PdN₄H₁₂I₈ in No. 11 was studied in r2SCAN+rVV10, where its calculated min. direct gap equals 1.62 eV and its calculated Eg (with SOC) equals 1.29 eV.
Cs₂Be₂O₃ in No. 14 was studied in r²SCAN, where its Cs 5p electron count per atom (filled states) equals 5.9, its cesium 5p band centre (filled states only, valence band top at zero) equals -7.31 eV, its O 2p electron count per atom (filled states) equals 5.2 and its oxygen 2p band centre (filled states only, valence band top at zero) equals -1.49 eV.
Ca3Ru in Cmcm was studied in r2SCAN+rVV10, where its ΔEf equals 0.1 eV atom⁻¹.
C₁₁H₁₂O₂ in No. 2 was studied in r2SCAN+rVV10, where its electron DOS effective mass equals 6.9 m_e, its effective density of states in the conduction band at 300 K equals 4.5e+20 cm^-3, its energy separation between the two lowest conduction bands equals 0.16 eV, its hole effective mass mp* equals 3.9 m_e, its hole DOS mass mdh equals 5.2 m_e and its effective density of states in the valence band at 300 K equals 3e+20 cm^-3.